* wittichenite-type Cu3SbS3, holes: r²SCAN+SOC (remark: The undoped crystal's own electrons and holes change the coefficient by 10 μV/K or more up to 10¹⁸ per cm³ at 900 K, and the second set's often at heavier doping and lower temperature too. Those values hang on the gap, and on giving electrons and holes the same relaxation time. r2SCAN usually makes a gap too narrow. HSE06 gives these bands a gap of 1.93 eV) Seebeck coefficient at 600 K (doping 1e+18 per cm³) 683 μV/K, Seebeck coefficient at 600 K (doping 1e+19 per cm³) 485 μV/K, Seebeck coefficient at 600 K (doping 1e+20 per cm³) 294 μV/K, Seebeck coefficient at 600 K (doping 1e+21 per cm³) 129 μV/K
* RhSiTe [P21/c], holes: HSE06+SOC Seebeck coefficient at 600 K (doping 1e+18 per cm³) 658 μV/K, Seebeck coefficient at 600 K (doping 1e+19 per cm³) 460 μV/K, Seebeck coefficient at 600 K (doping 1e+20 per cm³) 269 μV/K, Seebeck coefficient at 600 K (doping 1e+21 per cm³) 110 μV/K
* CuRhS2 (copper rhodium sulfide) [R-3m], holes: r²SCAN+SOC (remark: The undoped crystal's own electrons and holes change the coefficient by 10 μV/K or more up to 10¹⁸ per cm³ at 600 K and up to 10¹⁹ at 900 K, and the second set's often at heavier doping and lower temperature too. Those values, of which some even have their sign reversed, hang on the gap, and on giving electrons and holes the same relaxation time. r2SCAN usually makes a gap too narrow. HSE06 gives these bands a gap of 1.65 eV) Seebeck coefficient at 600 K (doping 1e+18 per cm³) 748 μV/K, Seebeck coefficient at 600 K (doping 1e+19 per cm³) 573 μV/K, Seebeck coefficient at 600 K (doping 1e+20 per cm³) 375 μV/K, Seebeck coefficient at 600 K (doping 1e+21 per cm³) 179 μV/K
* Sr2Mg2P3 (strontium magnesium phosphide) [C2/m], holes: r²SCAN+SOC (remark: The undoped crystal's own electrons and holes change the coefficient by 10 μV/K or more up to 10¹⁹ per cm³ at 900 K, and the second set's often at heavier doping and lower temperature too. Those values hang on the gap, and on giving electrons and holes the same relaxation time. r2SCAN usually makes a gap too narrow. HSE06 gives these bands a gap of 1.10 eV) Seebeck coefficient at 600 K (doping 1e+18 per cm³) 588 μV/K, Seebeck coefficient at 600 K (doping 1e+19 per cm³) 397 μV/K, Seebeck coefficient at 600 K (doping 1e+20 per cm³) 205 μV/K, Seebeck coefficient at 600 K (doping 1e+21 per cm³) 30 μV/K
* HfS2 [P63/mmc], electrons: HSE06+SOC Seebeck coefficient at 600 K (doping 1e+18 per cm³) -636 μV/K, Seebeck coefficient at 600 K (doping 1e+19 per cm³) -438 μV/K, Seebeck coefficient at 600 K (doping 1e+20 per cm³) -246 μV/K, Seebeck coefficient at 600 K (doping 1e+21 per cm³) -92 μV/K
* Ag3AsS4 [P-43n], holes: HSE06+SOC Seebeck coefficient at 600 K (doping 1e+18 per cm³) 729 μV/K, Seebeck coefficient at 600 K (doping 1e+19 per cm³) 531 μV/K, Seebeck coefficient at 600 K (doping 1e+20 per cm³) 334 μV/K, Seebeck coefficient at 600 K (doping 1e+21 per cm³) 145 μV/K
* elpasolite BiNaCs2F6 [Fm-3m], holes: r²SCAN+SOC (remark: The holes are so heavy that they may hop rather than move in bands, which the calculation assumes) Seebeck coefficient at 600 K (doping 1e+18 per cm³) 827 μV/K, Seebeck coefficient at 600 K (doping 1e+19 per cm³) 629 μV/K, Seebeck coefficient at 600 K (doping 1e+20 per cm³) 430 μV/K, Seebeck coefficient at 600 K (doping 1e+21 per cm³) 227 μV/K
* silver aluminium selenide [P42/m], electrons: HSE06+SOC Seebeck coefficient at 600 K (doping 1e+18 per cm³) -521 μV/K, Seebeck coefficient at 600 K (doping 1e+19 per cm³) -324 μV/K, Seebeck coefficient at 600 K (doping 1e+20 per cm³) -142 μV/K, Seebeck coefficient at 600 K (doping 1e+21 per cm³) -89 μV/K
* rubidium hexafluorozirconate [P-3m1], holes: HSE06+SOC (remark: The holes are so heavy that they may hop rather than move in bands, which the calculation assumes) Seebeck coefficient at 600 K (doping 1e+18 per cm³) 914 μV/K, Seebeck coefficient at 600 K (doping 1e+19 per cm³) 716 μV/K, Seebeck coefficient at 600 K (doping 1e+20 per cm³) 518 μV/K, Seebeck coefficient at 600 K (doping 1e+21 per cm³) 320 μV/K
* In2SeS [P3m1], holes: r²SCAN+SOC (remark: The undoped crystal's own electrons and holes change the coefficient by 10 μV/K or more up to 10¹⁸ per cm³ at 900 K, and the second set's often at heavier doping and lower temperature too. Those values hang on the gap, and on giving electrons and holes the same relaxation time. r2SCAN usually makes a gap too narrow. HSE06 gives these bands a gap of 1.04 eV) Seebeck coefficient at 600 K (doping 1e+18 per cm³) 590 μV/K, Seebeck coefficient at 600 K (doping 1e+19 per cm³) 394 μV/K, Seebeck coefficient at 600 K (doping 1e+20 per cm³) 205 μV/K, Seebeck coefficient at 600 K (doping 1e+21 per cm³) 65 μV/K
* SrCuScSe3 (strontium copper scandium selenide) [P21/m], holes: HSE06+SOC Seebeck coefficient at 600 K (doping 1e+18 per cm³) 619 μV/K, Seebeck coefficient at 600 K (doping 1e+19 per cm³) 421 μV/K, Seebeck coefficient at 600 K (doping 1e+20 per cm³) 228 μV/K, Seebeck coefficient at 600 K (doping 1e+21 per cm³) 61 μV/K
* NiHf2S4 (nickel hafnium sulfide) [Cm], holes: r²SCAN+SOC (remark: The undoped crystal's own electrons and holes change the coefficient by 10 μV/K or more up to 10¹⁸ per cm³ at 300 K, up to 10¹⁹ at 600 K and up to 10²⁰ at 900 K, and the second set's often at heavier doping and lower temperature too. Those values, of which some even have their sign reversed, hang on the gap, and on giving electrons and holes the same relaxation time. r2SCAN usually makes a gap too narrow. HSE06 gives these bands a gap of 0.88 eV) Seebeck coefficient at 600 K (doping 1e+18 per cm³) -11 μV/K, Seebeck coefficient at 600 K (doping 1e+19 per cm³) 156 μV/K, Seebeck coefficient at 600 K (doping 1e+20 per cm³) 172 μV/K, Seebeck coefficient at 600 K (doping 1e+21 per cm³) 93 μV/K
* Bi2Te2O7 [C2/m], electrons: r²SCAN+SOC Seebeck coefficient at 600 K (doping 1e+18 per cm³) -708 μV/K, Seebeck coefficient at 600 K (doping 1e+19 per cm³) -511 μV/K, Seebeck coefficient at 600 K (doping 1e+20 per cm³) -318 μV/K, Seebeck coefficient at 600 K (doping 1e+21 per cm³) -143 μV/K
* Ba3GeO5 [P-43m], electrons: HSE06+SOC Seebeck coefficient at 600 K (doping 1e+18 per cm³) -468 μV/K, Seebeck coefficient at 600 K (doping 1e+19 per cm³) -274 μV/K, Seebeck coefficient at 600 K (doping 1e+20 per cm³) -106 μV/K
* Zn2TeSe [P3m1], electrons: HSE06+SOC Seebeck coefficient at 600 K (doping 1e+18 per cm³) -340 μV/K, Seebeck coefficient at 600 K (doping 1e+19 per cm³) -159 μV/K, Seebeck coefficient at 600 K (doping 1e+20 per cm³) -49 μV/K
* Ag4Hg3Sn2Se9 [P1], electrons: HSE06+SOC Seebeck coefficient at 600 K (doping 1e+18 per cm³) -352 μV/K, Seebeck coefficient at 600 K (doping 1e+19 per cm³) -170 μV/K, Seebeck coefficient at 600 K (doping 1e+20 per cm³) -55 μV/K
* MgTe2O5 [Pbcn], electrons: r²SCAN+SOC Seebeck coefficient at 600 K (doping 1e+18 per cm³) -655 μV/K, Seebeck coefficient at 600 K (doping 1e+19 per cm³) -458 μV/K, Seebeck coefficient at 600 K (doping 1e+20 per cm³) -266 μV/K, Seebeck coefficient at 600 K (doping 1e+21 per cm³) -103 μV/K
* Ba2SrSnS4 (barium strontium tin sulfide) [Imma], electrons: HSE06+SOC Seebeck coefficient at 600 K (doping 1e+18 per cm³) -536 μV/K, Seebeck coefficient at 600 K (doping 1e+19 per cm³) -344 μV/K, Seebeck coefficient at 600 K (doping 1e+20 per cm³) -187 μV/K, Seebeck coefficient at 600 K (doping 1e+21 per cm³) -79 μV/K
* Ca4Nb2O9 (calcium niobium oxide) [P21/c], electrons: HSE06+SOC Seebeck coefficient at 600 K (doping 1e+18 per cm³) -690 μV/K, Seebeck coefficient at 600 K (doping 1e+19 per cm³) -492 μV/K, Seebeck coefficient at 600 K (doping 1e+20 per cm³) -300 μV/K, Seebeck coefficient at 600 K (doping 1e+21 per cm³) -130 μV/K
* ZnAl2Te3Se [P1], electrons: r²SCAN+SOC Seebeck coefficient at 600 K (doping 1e+18 per cm³) -454 μV/K, Seebeck coefficient at 600 K (doping 1e+19 per cm³) -269 μV/K, Seebeck coefficient at 600 K (doping 1e+20 per cm³) -138 μV/K, Seebeck coefficient at 600 K (doping 1e+21 per cm³) -72 μV/K
* carlfriesite (CaTe3O8), holes: HSE06+SOC Seebeck coefficient at 600 K (doping 1e+18 per cm³) 732 μV/K, Seebeck coefficient at 600 K (doping 1e+19 per cm³) 534 μV/K, Seebeck coefficient at 600 K (doping 1e+20 per cm³) 335 μV/K, Seebeck coefficient at 600 K (doping 1e+21 per cm³) 133 μV/K
* calcium gallate [Pna21], holes: r²SCAN+SOC (remark: The holes are so heavy that they may hop rather than move in bands, which the calculation assumes) Seebeck coefficient at 600 K (doping 1e+18 per cm³) 818 μV/K, Seebeck coefficient at 600 K (doping 1e+19 per cm³) 619 μV/K, Seebeck coefficient at 600 K (doping 1e+20 per cm³) 421 μV/K, Seebeck coefficient at 600 K (doping 1e+21 per cm³) 222 μV/K
* CsTaP2O8 [C2/m], electrons: r²SCAN+SOC Seebeck coefficient at 600 K (doping 1e+18 per cm³) -673 μV/K, Seebeck coefficient at 600 K (doping 1e+19 per cm³) -475 μV/K, Seebeck coefficient at 600 K (doping 1e+20 per cm³) -280 μV/K, Seebeck coefficient at 600 K (doping 1e+21 per cm³) -115 μV/K
* cesium iodate [R3m], electrons: HSE06+SOC Seebeck coefficient at 600 K (doping 1e+18 per cm³) -531 μV/K, Seebeck coefficient at 600 K (doping 1e+19 per cm³) -334 μV/K, Seebeck coefficient at 600 K (doping 1e+20 per cm³) -153 μV/K, Seebeck coefficient at 600 K (doping 1e+21 per cm³) -63 μV/K